First-principles data

* rhombohedral InSnTe₂ (space group R3̄m, no. 166): r²SCAN+rVV10 ρ 6.62 g/cm3, energy relative to the most stable decomposition products 40 meV/atom, cohesive energy per atom 3.10 eV atom⁻¹, electronic density of states at the Fermi level N(E_F) 0.43 per eV per atom
* trigonal BaZn₂As₂ (space group P3̄m1, no. 164): DFT-r2SCAN ρ 5.76 g/cm3, energy relative to the most stable decomposition products 39 meV/atom, cohesive energy per atom 2.94 eV atom⁻¹